Calculated properties

Within vdW-DF2, Sc8Ni6InSn (space group No. 10) (remark: doubtful: it includes the strain energy of another functional's geometry) is found to have a ΔH_mix relative to Sc4Ni3In (R-3m) and Sc4Ni3Sn (R-3m) of -1.509 meV per atom.